Simulation summary

Q: What does PBEsol give for a H-for-N substitution (HN) in c-boron nitride (defect charge +1, spin magnetic moment 1 μ_B) (remark: from a small supercell, whose images affect the defect strongly)?
A: The d_NN(H–B) is 1.25 Å, the spring constant for stretching between hydrogen and the closest boron atom is 10.6 eV/Å², the hydrogen–boron separation for the 2nd to 3rd closest neighbouring boron atoms is 1.94 Å, the bond-stretching force constant between hydrogen and each of its 2nd to 3rd closest boron atoms is -0.7 eV/Å², the distance between H and its 4th closest B neighbour is 1.94 Å and the H–B stretching force constant for the 4th nearest B atom is -0.1 eV/Å².